Calculations on a Si atom (in SiH3; bonded to 3 H, and to O of the surface) of reacted SiH4 (split into SiH3 (on O) and H (on Al)) on pristine am-Al₂O₃ surface (adsorbed at an areal density of 0.90/nm²) with r2SCAN+rVV10 (remark: one small patch, and a learned potential made the glass; other products may be lower) yield a bond length Si-H of 1.48 Å, a bond length Si-O (to the surface) of 1.67 Å and a height above the adsorbate-free surface's top heavy atom of 1.2 Å.
Calculations on a pair of neutral F and Hf atoms in vacuum (lowest-lying state found, measured from the free-atom dissociation limit) with scalar-relativistic r2SCAN (remark: not checked against measurements) yield an interaction energy (0.2 Å apart) of 10152.2 eV, an interaction energy (0.25 Å apart) of 6207.8 eV, an interaction energy (0.3 Å apart) of 4016.8 eV, an interaction energy (0.35 Å apart) of 2669.1 eV, an interaction energy (0.4 Å apart) of 1830.6 eV and an interaction energy (0.45 Å apart) of 1295.9 eV.
Calculations on the reaction O-H* + Hf(MeCp)2Me(OMe) → O-Hf(MeCp)2Me* + MeOH (Hf(MeCp)2Me(OMe) = methoxo(methyl)bis(methylcyclopentadienyl)hafnium) at a full inhibitor layer of (dimethylamino)trimethylsilane (bound by SiMe3(NMe2) + H* → SiC3H9* + C2H7N; 2.8 per nm²) on amorphous SiO₂ film surface with an areal OH density of 4.1/nm² (1.45 nm² periodic slab model) with r2SCAN+rVV10 (remark: not checked against measurements; one patch of a glass that a learned potential made; the slab has a lower form) yield a reaction energy (from the separated reactants to the separated products) of 1.62 eV.
With r2SCAN+rVV10, we obtain for AsH₃ on clean Cu₂O(111) (molecularly adsorbed at 0.81 per nm²) (remark: distant slab atoms move, so it may depend on the cell's size; the surface is metastable, as it has a lower form) a shortest bond from adsorbate As to surface Cu of 2.25 Å and a largest change in As-H bond length on adsorption of -0.015 Å.
With ωB97M-V//ωB97X-D3(BJ), we obtain for the gas-phase protolysis MoOCl4 + HN(CH3)2 → MoO(N(CH3)2)Cl3 + HCl (remark: this method missed its lab check on activation energies) an activation enthalpy at 298 K (from separated reactants, singlet path) of 23.4 kJ/mol.
Calculations on the etch step (*Si)GeCl3 → *SiCl + GeCl2(g) (GeCl2 leaving) on Si(111):H (1 H per top Si) (lateral cell size: 1.15 nm²) with transition-state theory on HSE06-D3(BJ)//r2SCAN+rVV10 with a CCSD(T) cluster correction (remark: r2SCAN+rVV10 missed its lab check on barriers) yield a log10 of the rate constant of crossing the barrier in s⁻¹ (25 °C) of -9.8, a log10 of the rate constant of crossing the barrier in s⁻¹ (250 °C) of 0.0 and a log10 of the rate constant of crossing the barrier in s⁻¹ (600 °C) of 5.3.
With PBEsol ΔSCF on HSE06 geometries, we obtain for an O atom (bonded to 2 Si at 1.62 Å with an angle of 151°; 2.7 Å into the amorphous SiO2 from the Si/SiO2 interface at the channel's upper face) in a stack of La-doped HfO₂/SiO₂ bilayer on the Si(001) substrate (remark: atoms' shifts narrowly missed their lab check; one small model of the interface) a core-level O 1s binding-energy shift (relative to the mean line inside the amorphous SiO2 on the channel's upper face) of -0.08 eV, an initial-state part of the O 1s shift (relative to the mean line inside the amorphous SiO2 on the channel's upper face) of -0.02 eV and a final-state (screening) part of the O 1s shift (relative to the mean line inside the amorphous SiO2 on the channel's upper face) of -0.06 eV.
Calculations on hydrogen at an interstitial site in copper dialuminide (CuAl₂) [I4/mcm, No. 140] (lowest-energy site, H coordinated by 2 Al, relative to gas-phase H₂) with r²SCAN (remark: not checked against measurements) yield a solution energy (without zero-point energy) of 0.42 eV and a solution energy (with zero-point energy) of 0.46 eV.
With LAK on r2SCAN geometries, we obtain for an O atom (bonded to 1 In and 2 Ga; 3.15 Å from the defect) at an O vacancy holding one H (charge -1; as H on metal; the missing O was bonded to 3 In and 1 Zn; nearest metals Ga at 1.6 Å, In at 1.7 Å, In at 2.4 Å, Zn at 3.0 Å and In at 3.6 Å) in amorphous In-Ga-Zn oxide (In:Ga:Zn = 2:1:1) (remark: such values missed their lab check; a learned potential made the glass; metals trap two of the electrons, and in HSE06 such forms are almost never as stable as charge +1; the sign means little, as η is near 1) a quadrupole coupling C_Q of ¹⁷O of -4.49 MHz.
With r²SCAN, we obtain for a Ga atom (bonded to 4 O; 3.00 Å from the defect) at interstitial H (charge -1; as a hydroxyl; nearest metals Zn at 2.4 Å, In at 2.7 Å, Ga at 3.0 Å, Zn at 3.4 Å and Zn at 4.0 Å) in reduced-density amorphous InGaZnO₄ (ρ = 4.75 g cm⁻³) (remark: not checked against measurements; a learned potential made the glass; metals trap two of the electrons, and in HSE06 such forms are almost never as stable as charge +1; includes a lasting rearrangement of the glass; without the cell's charged background, about 0.2 eV higher per unit of positive charge; with the core hole its sign may differ) an initial-state Ga 1s binding-energy shift (relative to its element's mean in the defect-free film) of 0.44 eV and an initial-state Ga 1s binding-energy shift (relative to the same atom without the defect) of 0.07 eV.
Calculations on the gas-phase reaction Pd(acac)2 → Pd(acac) + acac (acac: acetylacetonato) with a collision-limit estimate on PBE0-D3(BJ) (remark: not checked against measurements) yield a log10 of an upper bound on the high-pressure rate constant in s⁻¹ (200 °C) of -14.7, a log10 of an upper bound on the high-pressure rate constant in s⁻¹ (300 °C) of -8.2 and a log10 of an upper bound on the high-pressure rate constant in s⁻¹ (400 °C) of -3.7.
Calculations on gaseous CF3CFCHCH2 with ωB97M-V//ωB97X-D3(BJ) (remark: not checked against measurements) yield an adiabatic electron affinity of 1.51 eV.